Calculated properties

indium antimonide-I, rhenium substituting for indium (ReIn) / r2SCAN+rVV10 with HSE06 band edges (remark: this method missed its lab check) / most positive thermodynamically stable charge state 1 e / minimum stable charge state 0.00 e
Ga7AlAs8 (space group F-43m), Sn on As's site, an ordered alloy, on the 16e site with 4 Ga neighbours at a mean 2.46 Å / DFT-HSE06 (remark: a further charge may be stable; not checked against measurements) / most positive thermodynamically stable charge state 0.00 e / minimum stable charge state -1 e
ScAl7N8 (space group Cm), Pd on Al's site, an ordered alloy, on the 2a site with 4 N neighbours at a mean 1.91 Å / DFT-HSE06 / most positive thermodynamically stable charge state 2 e / minimum stable charge state -3 e
monoclinic hafnium oxide, barium substituting for hafnium (BaHf) / DFT-HSE06 (remark: a charge may not be stable; a further charge may be stable) / most positive thermodynamically stable charge state 2 e
ordered In0.25Al0.75P (space group P-43m), tin substituting for indium (SnIn), atomically ordered alloy / r2SCAN with HSE06 band edges (remark: a further charge may be stable; this method missed its lab check) / most positive thermodynamically stable charge state 1 e / minimum stable charge state 0.00 e
HfZrO4 (space group P21), interstitial Ar, an ordered alloy / r2SCAN with HSE06 band edges (remark: the carriers may be the host's own; a lower state may be missing; the guest may have taken a host atom's site; a further charge may be stable) / most positive thermodynamically stable charge state 2 e
Mg adatom on free-standing monolayer 2H-MoTe2 / dielectric-dependent range-separated hybrid r2SCAN / maximum stable defect charge q_max 1 e / lowest stable charge state 0.00 e
Zn4SeS3 (space group P-43m), Er on Zn's site, an ordered alloy / r2SCAN with HSE06 band edges (remark: a charge may not be stable; the carriers may be the host's own; a further charge may be stable; this method missed its lab check) / most positive thermodynamically stable charge state 1 e
zinc-blende ZnS (space group F-43m), hafnium substituting for zinc (HfZn) / DD-RSH-CAM / most positive thermodynamically stable charge state 2 e / minimum stable charge state 0.00 e
luzonite Ga0.75Al0.25As, tellurium substituting for arsenic (TeAs), atomically ordered alloy / DFT-HSE06 (remark: this method missed its lab check) / most positive thermodynamically stable charge state 1 e / minimum stable charge state 0.00 e
ordered AlSb0.75As0.25 (space group P-43m), interstitial boron (B(i)), atomically ordered alloy / r2SCAN+rVV10 with HSE06 band edges (remark: a lower state may be missing) / most positive thermodynamically stable charge state 1 e / minimum stable charge state -1 e
aluminum antimonide (space group F-43m), silver substituting for aluminum (AgAl) / DD-RSH-CAM (remark: a further charge may be stable) / most positive thermodynamically stable charge state 0.00 e / minimum stable charge state -2 e
magnesium aluminate spinel, vanadium substituting for magnesium / DD-RSH-CAM (remark: this method missed its lab check) / most positive thermodynamically stable charge state 3 e / minimum stable charge state -1 e
MgZnO2 (space group Pmc21), Mn on Mg's site, an ordered alloy / r2SCAN with HSE06 band edges (remark: a charge may not be stable; this method missed its lab check) / most positive thermodynamically stable charge state 3 e
BiSbTe3 (space group P2/m), Li on Bi's site, an ordered alloy / DD-RSH-CAM (remark: a further charge may be stable; this method missed its lab check) / most positive thermodynamically stable charge state 0.00 e / minimum stable charge state -2 e
ordered Mg0.125Zn0.875Se (space group F-43m), gadolinium substituting for magnesium (GdMg), atomically ordered alloy / DFT-HSE06 (remark: this method missed its lab check) / most positive thermodynamically stable charge state 1 e / minimum stable charge state 0.00 e
tetragonal germanium dioxide, nickel substituting for germanium (NiGe) / r2SCAN with HSE06 band edges (remark: a further charge may be stable; this method missed its lab check) / most positive thermodynamically stable charge state 0.00 e / minimum stable charge state -2 e
arsenic triselenide (space group C2/m), potassium substituting for arsenic (KAs), 4i Wyckoff site, 3 Se neighbours, mean distance 2.47 Å / r2SCAN+rVV10 with HSE06 band edges (remark: a further charge may be stable; this method missed its lab check) / most positive thermodynamically stable charge state 0.00 e / minimum stable charge state -2 e
ordered Mg0.25Zn0.75Se (space group P-43m), gold substituting for magnesium (AuMg), atomically ordered alloy / r2SCAN with HSE06 band edges (remark: this method missed its lab check) / most positive thermodynamically stable charge state 1 e / minimum stable charge state -1 e
zinc-blende cadmium telluride (space group F-43m), rhodium substituting for cadmium (RhCd) / DFT-HSE06 (remark: a charge may not be stable) / most positive thermodynamically stable charge state 1 e
trigonal yttrium oxyfluoride, chromium substituting for yttrium (CrY) / DFT-HSE06 (remark: the carriers may be the host's own; a charge may not be stable; this method missed its lab check) / most positive thermodynamically stable charge state 3 e
cubic gallium antimonide, platinum substituting for gallium (PtGa) / DD-RSH-CAM (remark: a further charge may be stable) / most positive thermodynamically stable charge state 0.00 e
Bi3SbTe6 (space group R-3m), interstitial Ru, an ordered alloy / r2SCAN+rVV10 with HSE06 band edges (remark: a lower state may be missing; a further charge may be stable; this method missed its lab check) / most positive thermodynamically stable charge state 2 e
ordered Mg0.5Zn0.5Se (space group P-4m2), interstitial titanium (Ti(i)), atomically ordered alloy / r2SCAN+rVV10 with HSE06 band edges (remark: a lower state may be missing; a charge may not be stable; a further charge may be stable) / most positive thermodynamically stable charge state 4 e
ferroelectric lithium niobate, copper substituting for niobium (CuNb) / r2SCAN with HSE06 band edges (remark: a further charge may be stable; this method missed its lab check) / most positive thermodynamically stable charge state 3 e / minimum stable charge state -4 e
stibnite antimony trisulfide, vanadium substituting for antimony, substitutional on Wyckoff letter c (multiplicity 4), sulfur coordination number 5, mean neighbour distance 2.70 Å / DFT-HSE06 (remark: a charge may not be stable; a further charge may be stable; this method missed its lab check) / most positive thermodynamically stable charge state 2 e / minimum stable charge state -3 e